First-principles data

MgS [P6₃mc], +2.4% biaxial strain in the (0001) plane, other dimensions held
functional: LDA
energy relative to the unstrained structure: 10.73 meV/atom
average in-plane stress (σ_xx + σ_yy)/2 (tensile > 0): 3.133 GPa